When DyCuPb (P6₃/mmc, no. 194) is calculated with r²SCAN, the Dy 5d PDOS at E_F (states/eV/Dy atom) is 0.57, the Cu 3d PDOS at E_F (states/eV/Cu atom) is 0.079, the Pb 6s PDOS at E_F (states/eV/Pb atom) is 0.008 and the Pb 6p PDOS at E_F (states/eV/Pb atom) is 0.14.

We ran r²SCAN on Cu₁₂GaGe₃ (P4/mmm, no. 123) and found that its Cu 3d PDOS at E_F (states/eV/Cu atom) is 0.10, its Ga 4s PDOS at E_F (states/eV/Ga atom) is 0.083, its Ga 4p PDOS at E_F (states/eV/Ga atom) is 0.38, its Ge 4s PDOS at E_F (states/eV/Ge atom) is 0.081 and its Ge 4p PDOS at E_F (states/eV/Ge atom) is 0.48.